{"formula": "BaAg2SiTe2SSe", "sg": "Cm", "xc": "DFT (r2SCAN)", "remark": "doubtful: the cell and its end members may not have kept one structure", "excess enthalpy over a mechanical mixture of Cm BaAg2SiS3Se and Cm BaAg2SiTe3Se [meV per atom]": 13.43}